alpha-Al2O3, Co incorporated on the Al sublattice, spin magnetic moments of 3 and 2 μB in charge states -1 and -2, respectively / r²SCAN (remark: such barriers missed their lab check, and real ones can be far lower) / classical e⁻ capture barrier (CCD curve crossing, q_initial = -1): 0.03 eV / Marcus-theory energy barrier to electron capture, initial charge -1: 0.03 eV
bixbyite In2O3 [Ia-3], O-Mo pair (O(i)–Mo(In)), ground-state configuration in each charge state / r²SCAN (remark: one charge would lose its carrier to a band; not checked against measurements) / ε(+/0) − Ev: 1.81 eV / pressure coefficient of ε(+1/0) − EV: -2 meV/GPa / ∂(E_CBM − ε(+1/0))/∂P: 36 meV/GPa
(100) crystal face of the δ form of ZnCl2, top Zn atom (originally bonded to 4 Cl) carrying 1 PEt3, 1.82 nm² supercell / r2SCAN+rVV10 / Bader partial charge on the zinc atom: 1.09 e / total Bader charge on the ligands: 0.31 e / outward displacement of the Zn atom: 0.66 Å / d_min(Zn–surface): 2.40 Å / no. of Zn-surface bonds left: 4
SiH3CH3 on Si-terminated Mo3Si(110) with a preadsorbed CH3 density of 7.4 × 10¹⁴ cm⁻², supercell area of 1.35 nm² / optB88-vdW//rev-vdW-DF2 (remark: the same calculation in rev-vdW-DF2 missed its lab check on clean surfaces; the layer rearranges into a higher form than its reference, and a lower one may exist; the layer has a lower arrangement that the search missed) / E_ads (negative if bound): -0.14 eV / weakening of adsorption relative to the clean surface (positive if weaker): 1.16 eV
gaseous Si(nPr)Cl2, name: dichloro(propyl)silicon / binary-encounter-Bethe (BEB) theory on G0W0 levels//ωB97X-D3(BJ) (remark: not checked against measurements) / σ_ion (total, electron impact, 70 eV): 18.8 Å² / σ_ion (total, electron impact, 100 eV): 18.0 Å² / σ_ion (total, electron impact, 200 eV): 13.8 Å² / σ_ion (total, electron impact, 500 eV): 7.90 Å² / σ_ion (total, electron impact, 1000 eV): 4.73 Å²
bare Ag(111) surface, ordered monolayer of the amine C18H39N (R-NH2 → RNH2*, R = octadecyl), areal density 4.63 nm⁻², 1-molecule supercell / rev-vdW-DF2 (remark: this kind of calculation missed its lab check; such changes were mostly too negative) / ΔΦ: -2.45 eV
thermal ALD of NiAl from Ni(iPr-amd)2 first, then Al(CH3)3, then H2, on an Al-terminated NiAl(100) surface, doses: 10 Pa for 2 s then 100 Pa for 10 s then 100 Pa for 10 s, with 5 s purges, iPr-amd: N,N'-diisopropylacetamidinate / a mean-field microkinetic model on optB88-vdW//rev-vdW-DF2 (worse than guessing on published processes) (remark: this model missed its lab check; the model has no sink for the precursor's carbon, so any that stays limits growth; no growth of NiAl, with solid C favoured; that may be false, as this functional puts deposition too far uphill) / net Al growth per cycle at 200 °C: 0.0058 atoms/nm² / net Ni growth per cycle at 200 °C: 0.0056 atoms/nm² / net Al growth per cycle at 300 °C: 0.018 atoms/nm² / net Ni growth per cycle at 300 °C: 0.012 atoms/nm²
aqueous cleavage of the Si-O bond of Si(OH)3-OH by acetic acid, 3 additional explicit H₂O, etchant at 1 mol L⁻¹, associative reaction path / ωB97M-V/SMD//B3LYP-D4 (remark: this method missed its lab check; no saddle was found, so a constrained structure stands in for it) / Eel(TS1, Si-O formation) − Eel(separated reactants): 20.5 kJ/mol
pristine monoclinic HfO2(-111), one impact of a neutral 50 eV Ne atom, at normal incidence, lateral offsets 0.80 Å from O (1.2 Å down from the top) and 1.59 Å from Hf (1.2 Å down from the top), surface at 0 K / RPBE on r2SCAN geometries (remark: not checked against measurements; one trajectory, not a mean) / energy of the relaxed slab containing the Ne, plus the ejecta at rest, minus that of the untouched slab and the free projectile: 4.03 eV
fluorine-terminated (0001) surface of α-quartz SiO2 (9.7 F atoms per nm²), etch step (*O)SiF3 + CF4(g) → *OCF3 + SiF4(g) (CF4 breaking the last Si-O back bond; once the site has reacted with 1 HF), cell area 1.44 nm² / transition-state theory on rev-vdW-DF2//r2SCAN+rVV10 (remark: r2SCAN+rVV10 missed its lab check on barriers) / log10 of the forward rate per vacant site (s⁻¹) from the gas at a reactant partial pressure of 1 Torr and 25 °C: -70.2 / log10 of the forward rate per vacant site (s⁻¹) from the gas at a reactant partial pressure of 1 Torr and 250 °C: -39.8 / log10 of the forward rate per vacant site (s⁻¹) from the gas at a reactant partial pressure of 1 Torr and 600 °C: -23.5 / decadic logarithm of the barrier-crossing rate constant in s⁻¹ from the adsorbed state at 25 °C: -62.3 / decadic logarithm of the barrier-crossing rate constant in s⁻¹ from the adsorbed state at 250 °C: -31.3
2H-CdSe (P6₃mc) with Al substituting for 1.39% of the Cd, 2.4×10²⁰ cm⁻³, periodic doping, neutral charge state, lattice vectors held at pristine r2SCAN+rVV10 values, SOC off / LAK on r2SCAN geometries (remark: not checked against measurements) / energy shift upon doping of the lowest component of the split valence band maximum: -0.261 eV / spectral weight of the lowest sublevel of the split valence band edge: 9 % / energy shift upon doping of the second-lowest component of the split valence band maximum: -0.002 eV / spectral weight of the second-lowest VBM-derived level: 88 %
dicobalt hexacarbonyl tert-butylacetylene adsorbed on Si(100)-(2×1), with one F on each dimer atom, undissociated, 0.42 molecules/nm² / r2SCAN+rVV10 / surface deformation energy: 0.06 eV / E_def(adsorbate): 0.03 eV / interaction energy (E_int) of the distorted fragments, adsorbate and surface: -0.94 eV / nonlocal dispersion component of E_ads: -0.56 eV
zircon-type ZrSiO4, Y-La pair (Y(Zr)–La(Zr)), charge 0, spin 1, about C1 symmetry, nucleus: Zr with 8 O at 2.05 to 2.30 Å, 2.12 Å from the atom with the most spin / r2SCAN on HSE06 geometries (remark: the defect's images may have set the spin's place; the isotropic part is numerically unsure by about 3 MHz; the isotropic part lacks core polarization; in a test radical the isotropic part was over 25% off the all-electron value) / a_iso(⁹¹Zr): 4.34 MHz
Cu2O (bulk) [Pn-3m], etch reaction 1/2 Cu2O(s) + H(Me2amd)(g) → Cu(Me2amd)(g) + 0.5 H2O(g) (Me2amd = N,N'-dimethylacetamidinate) / rev-vdW-DF2//r2SCAN+rVV10 (remark: only r2SCAN+rVV10 has a lab check's verdict) / overall ΔE per removed atom: 2.45 eV
an O vacancy with added N near the interface of amorphous Al2O3 on SnO(001), 2.7 Å into the SnO from interface 1 / HSE06+D3(BJ) (remark: one site in one model; includes a wider rearrangement of the stack; a lower state of another sort isn't counted; not checked against measurements) / ΔE_rxn for passivation at EF = (EC + EV)/2 of SnO (molecular N2 reservoir, negative = exothermic): 0.99 eV / defect passivation reaction energy from NH3 evolving 3/2 H2, exothermic negative, EF at midgap of SnO: 2.11 eV
amorphous Ga-Zn-O with Ga:Zn = 5:1, O vacancy holding one H (charge 0; as H on metal; the missing O was bonded to 3 Ga; nearest metals Ga at 1.6 Å, Ga at 1.8 Å, Ga at 2.3 Å, Ga at 3.4 Å and Ga at 3.5 Å) / HSE06 (remark: not checked against measurements; a learned potential made the glass) / ΔE vs. the mean of the q+1 and q−1 charge states (state q never stable if ΔE > 0): 1.36 eV
single Ni-for-N substitution in the top atomic plane of a TiN(100) slab, Ni displaced from the lattice site after relaxation / BEEF-vdW on rescaled rev-vdW-DF2 geometries (remark: the same calculation in rev-vdW-DF2 missed its lab check on pure metals) / substitution energy (Ni taken from ferromagnetic solid Ni, N returned to gaseous NH3 minus 3/2 H2): 2.33 eV / E_seg (vs. equivalent site 4.3 Å deep, negative when this site is preferred): -1.97 eV
GaN, vacancy-Zn pair (V(N)–Zn(Ga)), charge +1, spin 1/2, about Cs symmetry, nucleus: Ga with 3 N at 1.89 Å, 3.51 Å from the atom with the most spin / DD-PBE0 on HSE06 geometries (remark: this charge is never the stable one) / CQ(⁶⁹Ga): 87.1 MHz / net unpaired spin inside the atomic Voronoi polyhedron: 0.141 electrons
tetragonal ZrO2 (P42/nmc), in-plane cell vectors of the polar phase's (011) plane scaled by 0% biaxial strain, own orientation of lowest energy / LDA (remark: the same calculation in r2SCAN+rVV10 missed its lab check) / relative energy (polar Pca2_1 film = 0): 22.7 meV per formula unit
Mo((CH3)3CN)2(N(CH3)2)2 adsorbed on Si-terminated tetragonal MoSi2(112) precovered with 2.4 N(CH3)2 per nm², supercell area of 1.65 nm² / optB88-vdW//rev-vdW-DF2 (remark: the same calculation in rev-vdW-DF2 missed its lab check on clean surfaces) / E_ads (negative if bound): -2.47 eV
InAs [F-43m], strained along the (100) plane normal, no lateral cell relaxation / r²SCAN / in-plane normal stress along [010] at maximum stress (tension positive): 4.21 GPa / in-plane normal stress perpendicular to [010] at maximum stress (tension positive): 4.21 GPa / smallest indium–arsenic separation at maximum stress between atoms that were neighbours at zero strain: 3 Å / length of the longest original In–As bond at the stress maximum: 3.00 Å
pristine RuAl(110), ordered monolayer of the thiol C11H24OS (R-SH → RS* + ½ H2, R = 11-hydroxyundecyl), areal density 3.99 nm⁻², 1-molecule supercell / rev-vdW-DF2 (remark: r2SCAN+rVV10's magnetism here may be an artefact) / number of tail bonds in the gauche conformation: 0 per cell / mean count of surface attachment bonds: 2 per molecule / mean bonding distance between sulfur in the molecule and ruthenium in the surface: 2.34 Å
VSi2 [P6222], unsupported 1.13-nm-thick nanosheet with (10-10) faces, made, 17 atomic layers, symmetric Si termination, as-cut d12 = 0.64 Å to the subsurface Si layer, T = 300 K, I ∥ [1-210] / PBEsol on rescaled r2SCAN geometries (remark: not checked against measurements; functionals differ widely on its moments) / Sharvin conductance per unit width: 4.91 G₀/nm / area-specific ballistic conductance G_bal/A: 0.336 ×10¹⁵ S/m² / bulk-normalized ballistic conductance per area: 0.781 / σ/σ_bulk (same constant τ): 0.557
Hf [P63/mmc], in tension along [10-10], other stresses relaxed / r²SCAN (remark: past the first instability in r2SCAN) / deformation energy ΔE at 22.5% strain in tension: 288.7 meV/atom / deformation energy ΔE at 25% strain in tension: 329.9 meV/atom / deformation energy ΔE at 27.5% strain in tension: 368.9 meV/atom